Mo(110)/m-HfO₂(010)/Mo(110) MIM structure with 5.6 added oxygen atoms per nm², Ti on Hf's site (3.2 Å into the monoclinic HfO2(010) from the electrode's outer plane; nearest its centre are Ti at 0.0 Å, O at 1.9 Å and O at 1.9 Å) in a stack | PBEsol on r²SCAN geometries (remark: atoms' shifts narrowly missed their lab check; one small model of the interface) | initial-state Hf 4f XPS shift produced by the defect at a single atomic site 3.3 Å from its center: 0.00 eV | mean initial-state Hf 4f core-electron binding energy shift (ΔCEBE) induced by the defect on 3 atoms lying 3.4 Å from its centre, the lower in value of 2 classes at that radius: -0.07 eV | defect-induced Hf 4f BE shift without final-state effects (one atom 3.4 Å from the defect center, higher signed value of the 2 site types there): 0.00 eV | initial-state O 1s XPS shift produced by the defect at a single atomic site 3.5 Å from its center: 0.02 eV | initial-state Mo 3d XPS shift produced by the defect at a single atomic site 3.5 Å from its center: 0.00 eV | initial-state Mo 3d XPS shift produced by the defect at a single atomic site 3.6 Å from its center: 0.03 eV
m-HfO₂(010) between W(110) electrodes, Si on Hf's site (2.8 Å into the monoclinic HfO2(010) from the electrode's outer plane; nearest its centre are Si at 0.0 Å, O at 1.7 Å and O at 1.8 Å) in a stack | PBEsol on r²SCAN geometries (remark: atoms' shifts narrowly missed their lab check; one small model of the interface; includes a wider rearrangement of the stack; atoms move off their sites) | initial-state Hf 4f XPS shift produced by the defect at a single atomic site 3.3 Å from its center: 0.07 eV | initial-state Hf 4f XPS shift produced by the defect at a single atomic site 3.4 Å from its center: 0.04 eV | mean initial-state O 1s core-electron binding energy shift (ΔCEBE) induced by the defect on 2 atoms lying 3.5 Å from its centre, the lower in value of 2 classes at that radius: 0.03 eV | defect-induced O 1s BE shift without final-state effects (one atom 3.5 Å from the defect center, higher signed value of the 2 site types there): 0.09 eV | initial-state O 1s XPS shift produced by the defect at a single atomic site 3.6 Å from its center: -0.02 eV | initial-state W 4f XPS shift produced by the defect at a single atomic site 3.6 Å from its center: -0.09 eV
a-HfO₂/a-SiO₂ stack, O vacancy with added H (charge +1; 1.2 Å into the amorphous HfO2 from the interface; nearest its centre are H at 0.0 Å, Hf at 2.0 Å and Hf at 2.2 Å) in a stack | PBEsol on HSE06 geometries (remark: atoms' shifts narrowly missed their lab check; one small model of the interface) | initial-state Hf 4f XPS shift produced by the defect at a single atomic site 3.5 Å from its center: 0.12 eV | initial-state O 1s XPS shift produced by the defect at a single atomic site 3.6 Å from its center: 0.29 eV | initial-state Hf 4f XPS shift produced by the defect at a single atomic site 3.9 Å from its center: 0.19 eV | initial-state O 1s XPS shift produced by the defect at a single atomic site 3.9 Å from its center: 0.15 eV